Formula & Space group & Case & Method & Remark & Result \\
\hline
SnGe2C & P3m1 & - & r²SCAN & - & density of states within about 0.2 eV of the Fermi level 0.301 states/eV per atom \\
silver & Fm$\bar{3}$m, no. 225 & (110) biaxial strain, ε = +0.75% & MS-B86bl & - & density of states within about 0.2 eV of the Fermi level 0.265 states/eV per atom; mean Fermi velocity 14.27 10⁵ m/s; energy relative to the unstrained cell 0.790 meV/atom; mean in-plane stress, positive in tension 1.164 GPa \\
Al$_4$N$_2$PAs & Cm, no. 8 & cell parameters taken from Ga$_4$N$_2$PAs & HSE & - & density of states within about 0.2 eV of the Fermi level 0.035 states/eV per atom \\
Ti$_4$MoIr$_3$ & I4/mmm, no. 139 & cell parameters taken from Hf$_4$MoIr$_3$ & r²SCAN & - & density of states within about 0.2 eV of the Fermi level 0.562 states/eV per atom; shear modulus (Hill average) 51.27 GPa; Young's modulus (Hill average) 132.9 GPa; elastic constant C11 187.6 GPa; elastic constant C12 82.91 GPa; elastic constant C13 48.10 GPa \\
Mn$_2$Ir & C2/m, no. 12 & - & LDA & - & density of states within about 0.2 eV of the Fermi level 0.984 states/eV per atom \\
AgGe$_2$P$_3$ & Imm2, no. 44 & - & r²SCAN-L & - & density of states within about 0.2 eV of the Fermi level 0.087 states/eV per atom \\
PdZn4 & Immm & - & HSE & doubtful: it relaxed to a cell whose proportions differ from the given one's by over 8% & density of states within about 0.2 eV of the Fermi level 0.253 states/eV per atom \\
PbGe3 & P-4m2 & - & mBEEF & - & density of states within about 0.2 eV of the Fermi level 0.079 states/eV per atom \\
Cr$_6$InSi & Pm$\bar{3}$, no. 200 & (001) plane strained biaxially by +2%, remaining dimensions unchanged & r²SCAN & - & density of states within about 0.2 eV of the Fermi level 0.692 states/eV per atom; energy relative to the unstrained cell 12.65 meV/atom; mean in-plane stress, positive in tension 7.336 GPa \\
Ta2CoNiSi2 & R-3m & - & r²SCAN+rVV10 & - & density of states within about 0.2 eV of the Fermi level 0.763 states/eV per atom \\
VMn$_3$Se$_6$ & R$\bar{3}$, no. 148 & (0001) biaxial strain, ε = +1.6% & OFR2 & - & density of states within about 0.2 eV of the Fermi level 0.523 states/eV per atom; spin polarisation near the Fermi level 98.61 %; largest spin moment on one atom 4.064 μB \\
Ru3Cu4Co & Amm2 & on the lattice of Ru3Rh4Co & r²SCAN & - & density of states within about 0.2 eV of the Fermi level 0.700 states/eV per atom; spin polarisation near the Fermi level -15.94 %; largest spin moment on one atom 2.145 μB \\
TiPdGe & P$\bar{6}$2m, no. 189 & +2% uniaxial strain parallel to [1$\bar{1}$00] & LDA & - & density of states within about 0.2 eV of the Fermi level 0.516 states/eV per atom \\
FePt$_6$Ni & P4/mmm, no. 123 & (001) plane strained biaxially by +2%, remaining dimensions unchanged & GGA-PBEsol & - & density of states within about 0.2 eV of the Fermi level 1.193 states/eV per atom; largest spin moment on one atom 3.197 μB; energy relative to the unstrained cell 19.02 meV/atom; mean in-plane stress, positive in tension 10.24 GPa \\
ScHfIrCo & F$\bar{4}$3m, no. 216 & (110) biaxial strain, ε = +1% & vdW-DF & - & density of states within about 0.2 eV of the Fermi level 0.609 states/eV per atom; mean Fermi velocity 3.677 10⁵ m/s; spin polarisation near the Fermi level 8.65 %; largest spin moment on one atom 0.879 μB \\
Hf$_3$Zr$_3$PtSb$_2$ & P$\bar{6}$2m, no. 189 & (11$\bar{2}$0) biaxial strain, ε = -0.5% & r²SCAN & - & density of states within about 0.2 eV of the Fermi level 0.542 states/eV per atom; energy relative to the unstrained cell 0.749 meV/atom; mean in-plane stress, positive in tension -1.138 GPa \\
AsAl3N2P2 & P3m1 & - & r²SCAN & - & density of states within about 0.2 eV of the Fermi level 0.284 states/eV per atom \\
Ru7Pt & P4/mmm & - & r²SCAN & - & density of states within about 0.2 eV of the Fermi level 0.981 states/eV per atom \\
ScAg5As & P4/mmm & -1% biaxial strain in the (001) plane & SCAN+rVV10 & - & density of states within about 0.2 eV of the Fermi level 0.513 states/eV per atom \\
SrNbAsO2 & P4/mmm & - & MVS & - & density of states within about 0.2 eV of the Fermi level 0.054 states/eV per atom \\
Cu$_2$HgPbSe$_2$Te$_2$ & C2, no. 5 & - & GGA-PBEsol & - & density of states within about 0.2 eV of the Fermi level 0.267 states/eV per atom \\
Cu2SiSe4 & I-42m & +1.6% biaxial strain in the (110) plane & HSE & - & density of states within about 0.2 eV of the Fermi level 0.629 states/eV per atom \\
Mg$_5$La & P4/mmm, no. 123 & - & r²SCAN & - & density of states within about 0.2 eV of the Fermi level 0.442 states/eV per atom \\
CaPbSn4 & Immm & - & vdW-DF2 & - & density of states within about 0.2 eV of the Fermi level 0.512 states/eV per atom \\